Crystal; System; Functional; Remark; Relative energy of the parent bulk polymorph, referenced to bulk monoclinic P21/c [meV per cation]
vacuum-separated HfO₂ (001) slab containing 6 cation planes and constructed from the non-centrosymmetric orthorhombic structure (space group Pca2_1); polar axis c, 1×2 cell, with 1 × (OH⁻ added on the positive face and H⁺ added on the negative face) per 52 Å² cell; one-shot HSE06 on r2SCAN+rVV10 orbitals and geometries; not checked against measurements; 71.9
a free-standing (112) film of 8 cation layers cut from tetragonal (P42/nmc) Hf0.5Zr0.5O2; indexed on a 3.6 × 3.6 × 5.2 Å cell, Hf and Zr in alternate planes, with 1 HF taken up on each face per 37 Å² cell; PBEsol on r2SCAN+rVV10 geometries; not checked against measurements; 106.6
vacuum-separated ZrO₂ (001) slab containing 6 cation planes and constructed from the non-centrosymmetric orthorhombic structure (space group Pca2_1); polar axis c, with 2 H2O taken up on each face per 27 Å² cell, faces named by its polarization as cut; LDA on r2SCAN+rVV10 geometries; not checked against measurements; 40.1